compound & system & method & remark & highest occupied level relative to that of the polar Pca2_1 film, aligned at the anions [eV] & CBM relative to the polar Pca21 film's CBM, anion-aligned [eV] \\
\hline
polar orthorhombic (Pca21) Hf0.5Zr0.5O2 with Sc on 12.5% of the cation sites and compensating vacancies on 3.12% of the O sites & clamped to the polar phase's (001) plane at -2% biaxial strain, in its own lowest orientation, one quasi-random Hf14Zr14Sc4O62 cell & HSE06 on r2SCAN+rVV10 geometries & not checked against measurements; the polar phase is strongly distorted & -0.12 & -0.19 \\
antipolar orthorhombic (Pbca) Hf0.5Zr0.5O2 with Zn on 3.12% of the cation sites and compensating vacancies on 1.56% of the O sites & clamped to the polar phase's (111) plane at -2% biaxial strain, in its own lowest orientation, one quasi-random Zr16Hf15ZnO63 cell & HSE06 on r2SCAN+rVV10 geometries & not checked against measurements & -0.14 & 0.06 \\
strontium-doped HfO2, monoclinic P21/c polymorph, 6.25% cation-site substitution, 3.12% of O sites vacant as compensation & polar-phase (001) in-plane lattice, ε∥ = +2%, this phase in its lowest-energy epitaxial orientation, single quasirandom Hf30Sr2O62 supercell & HSE06 on r2SCAN+rVV10 geometries & not checked against measurements & 0.12 & 0.07 \\